{"formula": "L12 MnNi3", "sg": "Pm-3m", "case": "-1% uniaxial strain along [001]", "xc": "PET-OMat-S (machine-learned potential)", "strain energy per atom [meV atom⁻¹]": 0.505, "tension-positive uniaxial stress [GPa]": -1.396}
{"formula": "SnSi3", "sg": "Pmmn", "case": "biaxially strained by -0.75% in the (010) plane", "xc": "PET-OMat-S (machine-learned potential)", "strain energy per atom [meV atom⁻¹]": 1.300, "mean in-plane normal stress in the tension-positive convention [GPa]": -1.167}
{"formula": "MgAg2SnTe4", "sg": "I-4", "case": "+2.4% uniaxial strain along [100], other dimensions held", "xc": "MACE-MPA-0 (machine-learned potential)", "strain energy per atom [meV atom⁻¹]": 2.503, "tension-positive uniaxial stress [GPa]": 0.954}
{"formula": "Cd4S3Se", "sg": "I4/mmm", "case": "+2% uniaxial strain along [100]", "xc": "MACE-MPA-0 (machine-learned potential)", "strain energy per atom [meV atom⁻¹]": 2.138, "tension-positive uniaxial stress [GPa]": 1.543}
{"formula": "γ-CsPbI3", "sg": "Pnma", "case": "+0.5% biaxial strain in the (001) plane", "xc": "MACE-MPA-0 (machine-learned potential)", "strain energy per atom [meV atom⁻¹]": 0.125, "mean in-plane normal stress in the tension-positive convention [GPa]": 0.082}
{"formula": "Mo2CrS2Se4", "sg": "P3m1", "case": "biaxially strained by -3% in the (0001) plane", "xc": "DFT-LDA", "remark": "not the ground state; doubtful", "strain energy per atom [meV atom⁻¹]": 26.93, "mean in-plane normal stress in the tension-positive convention [GPa]": -8.172}
{"formula": "3R-WS2", "sg": "R3m", "case": "biaxially strained by +3% in the (0001) plane", "xc": "r²SCAN+D3(BJ)", "strain energy per atom [meV atom⁻¹]": 29.43, "mean in-plane normal stress in the tension-positive convention [GPa]": 8.468}
{"formula": "In2Al5As6Sb", "sg": "R3m", "case": "-2.25% biaxial strain in the (0001) plane, other dimensions held", "xc": "r²SCAN+D3(BJ)", "strain energy per atom [meV atom⁻¹]": 13.47, "mean in-plane normal stress in the tension-positive convention [GPa]": -3.935}
{"formula": "Rb2TlInO4", "sg": "P2/m", "case": "biaxially strained by +2% in the (010) plane", "xc": "r²SCAN+D3(BJ)-ATM", "strain energy per atom [meV atom⁻¹]": 6.251, "mean in-plane normal stress in the tension-positive convention [GPa]": 3.049}
{"formula": "InAl2P2Sb", "sg": "P3m1", "case": "+3.6% biaxial strain in (0001), no Poisson relaxation", "xc": "PET-OMAD-S (machine-learned potential)", "strain energy per atom [meV atom⁻¹]": 26.25, "mean in-plane normal stress in the tension-positive convention [GPa]": 4.463}
{"formula": "delafossite ScCuO2", "sg": "R-3m", "case": "uniaxial [0001] strain of -1.2%", "xc": "r2SCAN meta-GGA", "strain energy per atom [meV atom⁻¹]": 1.915, "tension-positive uniaxial stress [GPa]": -3.833}
{"formula": "GaAlS2Se", "sg": "Cm", "case": "-0.5% biaxial strain in the (100) plane", "xc": "SG4", "strain energy per atom [meV atom⁻¹]": 0.379, "mean in-plane normal stress in the tension-positive convention [GPa]": -0.437}
{"formula": "Mg2SiO4", "sg": "P-3m1", "case": "biaxially strained by +0.5% in the (0001) plane", "xc": "PET-OMat-S (machine-learned potential)", "strain energy per atom [meV atom⁻¹]": 0.362, "mean in-plane normal stress in the tension-positive convention [GPa]": 1.059}
{"formula": "ZnWO4", "sg": "P2/c", "case": "+1% uniaxial strain along [010]", "xc": "AM05", "strain energy per atom [meV atom⁻¹]": 0.463, "tension-positive uniaxial stress [GPa]": 1.374}
{"formula": "BC8 Si", "case": "uniaxial [111] strain of -1.2%", "xc": "vdW-DF3-opt1", "strain energy per atom [meV atom⁻¹]": 1.313, "tension-positive uniaxial stress [GPa]": -1.911}
{"formula": "LaCu2BiO2Se2", "sg": "P4mm", "case": "+1.5% biaxial strain in the (100) plane, other dimensions held", "xc": "r2SCAN meta-GGA", "strain energy per atom [meV atom⁻¹]": 4.473, "mean in-plane normal stress in the tension-positive convention [GPa]": 2.591}